DFT results

Crystal	Space group	System	Method	Result
ordered HgS0.6Se0.4	R3m	-	Stillinger-Weber (force field)	bulk modulus K 61 GPa
In2Ga2SSe3	P3m1	+1.5% biaxial strain in the (0001) plane	PET-OMat-S+D3(BJ) (machine-learned potential)	atomic volume 26.8 Å3/atom